At the HSE level, Zr2MoWGe4Si4 (C222) shows a calculated band gap of 0.00 eV.
According to HSE, ZrTa2C (P63/mmc) (on the lattice of ZrW2C) has a calculated band gap of 0.00 eV.
According to WC, Rb2AuCuSe2 (C2/m) has a calculated band gap of 1.34 eV.
At the GW (G0W0@PBEsol) level, K$_3$InBr$_4$ (I4/mmm, No. 139) (+1.2% biaxial strain parallel to (001)) shows a calculated band gap of 3.91 eV.
At the r²SCAN level, Ta3W (P4/mmm) shows a calculated band gap of 0.00 eV.
According to WC, RbCa$_2$Cl$_5$ (Immm, No. 71) (shear strain of +1.2% between the [010] and [100] directions) has a calculated band gap of 4.74 eV.
According to LDA, Ba$_2$TlSbO$_6$ (I4/m, No. 87) has a calculated band gap of 0.53 eV.
At the r²SCAN level, Ru$_2$Ti$_2$CN (Pm, No. 6) shows a calculated band gap of 0.00 eV.
According to LDA, Mg$_3$Zn$_3$S$_2$Te$_3$Se (Cm, No. 8) has a calculated band gap of 1.46 eV.
According to HSE12s, cubic double perovskite Sr$_2$MnTeO$_6$ (remark: not the ground state) has a calculated band gap of 3.07 eV.
At the GLLB-SC level, InAl$_3$P$_4$ (Pm, No. 6) shows a calculated band gap of 2.64 eV.
At the ωB97X level, Rb$_2$PdF$_3$Cl (Amm2, No. 38) shows a calculated band gap of 8.99 eV.
At the r²SCAN level, Bi1 I6 In1 Rb2 (#148) shows a calculated band gap of 1.21 eV.
At the LDA level, WAlInO₆ (P3̄1c, no. 163) (under biaxial strain of +3% in the (0001) plane) shows a calculated band gap of 2.23 eV.
At the r2SCAN+SOC level, Y$_2$Ir$_2$Cu (Immm, No. 71) (uniaxial strain ε = -3% along [010]) shows a calculated band gap of 0.00 eV.
According to LDA, BeZnTeSe (P1, No. 1) has a calculated band gap of 1.60 eV.
Experiment gives unstrained MgGeP2 (sphalerite, F-43m) a band gap of 2.0 eV. At the mTASK level, MgGeP$_2$ (I$\bar{4}$2d, No. 122) (-1% biaxial strain parallel to (100)) shows a calculated band gap of 2.45 eV.
According to GGA-PBEsol, MgHfIrTl (F-43m) (on the lattice of MgHfIrAl) has a calculated band gap of 0.90 eV.
When CuSbS2 (Pnma) at ambient pressure is measured, the band gap is 1.5 eV. According to HSE, chalcostibite CuSbS$_2$ (at p = 4 GPa) has a calculated band gap of 1.57 eV.
According to GW (G0W0@PBEsol), Ba$_2$Nb$_2$O$_7$ (C2/m, No. 12) (uniaxial strain ε = +3% along [010]) has a calculated band gap of 5.74 eV.
At the GLLB-SC level, RuPSe (P2$_1$/c, No. 14) (at p = 12 GPa) shows a calculated band gap of 0.45 eV.
According to HSE, SrPdCd (P-6m2) has a calculated band gap of 0.00 eV.
Measurements on unstrained MnB (Pnma) find a band gap of 0 eV (a metal, no gap). At the r2SCAN+rVV10 level, FeB-type MnB (Pnma, No. 62) (+2% biaxial strain parallel to (100)) shows a calculated band gap of 0.00 eV.
According to MS2, VTiSiC$_3$ (P3m1, No. 156) (shear strain of +1.2% between the [11$\bar{2}$0] and [1$\bar{1}$00] directions) has a calculated band gap of 0.00 eV.